Simulation summary

Q: What does PBEsol give for HfWNbN3 in Imm2?
A: The density is 12.89 g/cm³, the average distance from each atom to its closest neighbor is 2.156 Å, the a-axis length is 3.068 Å, the unit-cell parameter b is 4.369 Å, the c-axis lattice parameter is 9.560 Å and the average W-site bond length (6 nearest neighbors) is 2.213 Å.

Q: What does PBEsol give for HfNbO4 in R-3m?
A: The enthalpy of formation is -3.04 eV per atom.

Q: What does PET-OMat-S (machine-learned potential) give for BiIn2GaSe6 in R3 (+3.6% shear strain between [11-20] and [0001])?
A: The E_strain is 1.577 meV/atom and the shearing stress is 0.525 GPa.

Task: estimate the optB88-vdW result for Cs₂HgInBr₆ in P4/mmm (on the lattice of Cs2AuInBr6) (remark: doubtful).
Answer: near-Fermi-level density of states (DOS, window half-width ≈ 0.2 eV) 0.097 states/eV per atom